| formula | symmetry | system | functional | remark | result |
|---|---|---|---|---|---|
| Ni2CuSn | I-4m2, tetragonal | - | DFT-LDA | - | density of states within about 0.2 eV of the Fermi level 0.561 states/eV per atom; mean Fermi velocity 5.590 10⁵ m/s |
| Ta3W2Ti | P3m1, trigonal | - | r²SCAN | - | density of states within about 0.2 eV of the Fermi level 1.051 states/eV per atom; Drude plasma energy (mean over directions) 5.232 eV; Drude plasma energy (in the basal plane) 5.310 eV; Drude plasma energy (along c) 5.075 eV; resistivity times mean free path, ρλ (mean over directions) 8.081 10⁻¹⁶ Ω m²; resistivity times mean free path, ρλ (in the basal plane) 7.804 10⁻¹⁶ Ω m² |
| ordered Ga0.8Al0.2N | I-4m2, tetragonal | pressure: 8 GPa | GGA-PBEsol | - | volume 10.8 Å³ per atom |
| Hg7Cu | Fmmm, orthorhombic | in the Ag7Cu lattice | r²SCAN | doubtful | density of states within about 0.2 eV of the Fermi level 0.337 states/eV per atom |
| LiTiIrSn | F-43m, cubic | in the LiHfIrSn lattice | PBEsol+DMFT | - | largest lasting moment of a d shell in the paramagnet 0.042 μB; largest instantaneous moment of a d shell 1.610 μB |
| Ra2LuBiO6 | C2/m | on the lattice of Ra2LaBiO6 | GGA-PBEsol | - | lowest optical phonon at the zone centre (negative if imaginary) 42.33 cm⁻¹ |
| BaRh2Zn | R-3m, rhombohedral | - | GGA-PBEsol | - | formation energy -0.25 eV per atom |
| Be8SeO7 | P3m1 | - | GGA-PBEsol | - | mean electron effective mass 0.60 electron masses |
| Ca3MgO4 | Cmmm, orthorhombic | - | r²SCAN | - | formation energy -3.07 eV per atom |
| In4BiSb2Se | I-42m | - | GGA-PBEsol | - | transverse speed of sound in a polycrystal 1.336 km/s; elastic Debye temperature 136.9 K |
| Ta5Mo3 | Pmm2, orthorhombic | - | r²SCAN | - | density of states within about 0.2 eV of the Fermi level 0.815 states/eV per atom |
| ordered Mg1.25Cd0.75C | P-43m, cubic | - | HISS | - | bulk modulus 107 GPa |